When Al₂PBi (No. 166) (biaxially strained by +2.4% in the (0001) plane, cell otherwise fixed) is calculated with GGA-PBEsol, the N(EF) is 0.426 states/eV per atom, the ⟨vF⟩ is 9.383 10⁵ m/s, the strain energy per atom is 12.62 meV/atom and the average in-plane stress (tensile positive) is 3.852 GPa.
We ran GGA-PBE on strontium hafnium zirconium oxide (Sr₂HfZrO₆) (No. 127) ((001) plane strained biaxially by +2.4%) and found that its calculated electronic band gap is 3.70 eV.
When Zr₅C₃Si₂ (No. 166) (at 6 GPa) is calculated with GGA-PBE, the calculated electronic band gap is 0.00 eV.
We ran AM05 on Pt₄GeV (No. 187) ((0001) plane strained biaxially by -2.4%) and found that its V/N is 14.4 Å^3/atom.
We ran DFT-LDA on FeSi-type RuSi (P213) and found that its E_f is -0.67 eV per atom. In the lab, RuSi (phase not stated) shows a formation enthalpy of -67 kJ/mol (298 K).
We ran HSE on Ti₂PbSiO₆ (No. 99) (in the unit cell of PbTi₂GeO₆) and found that its calculated electronic band gap is 0.92 eV.
We ran HSE06@PBE on rhombohedral AlLaO₃ and found that its calculated electronic band gap is 5.85 eV. Experimentally, AlLaO3 (R-3c) has a band gap of 5.6 eV (perovskite).
We ran WC on Ni3Ag3Sn2 (Pm) (+3.6% biaxial strain in the (001) plane) and found that its V/N is 16.1 Å^3/atom.
When GeSi₂ (No. 164) (-2.4% uniaxial strain parallel to [1-100]) is calculated with rSCAN, the calculated minimum direct band gap is 1.475 eV.
We ran r²SCAN on the Au-Ag-Bi compound AuAg₂Bi₂ (No. 64) and found that its V/N is 23.6 Å^3/atom.
When hafnium zirconium sulfide (HfZr₃S₈) (No. 115) is calculated with vdW-DF-cx (remark: doubtful: it includes the strain energy of another functional's geometry), the E_f is -1.61 eV per atom.
When SnHg2SeTe2 (P3m1) is calculated with PET-OMat-S (machine-learned potential) (remark: doubtful: it includes the strain energy of another functional's geometry), the E_f is -0.13 eV per atom.
When YGe₂InTe₅ (No. 156) ((0001) plane strained biaxially by -2%) is calculated with rev-vdW-DF2, the V/N is 29.4 Å^3/atom.
When Cd₂SeTe (No. 166) (-1.2% uniaxial strain parallel to [0001]) is calculated with WC, the D(E) averaged from about 0.2 eV below to about 0.2 eV above EF is 0.341 states/eV per atom and the ⟨vF⟩ is 4.499 10⁵ m/s.
We ran r²SCAN on the Ag-Cu-Al compound AgCu₂Al (No. 160) (at 1.5 GPa) and found that its relative volume change is -1.082 %.
When a sheet of VNbTe4 is calculated with DFT-LDA, the E_f is -0.30 eV per atom.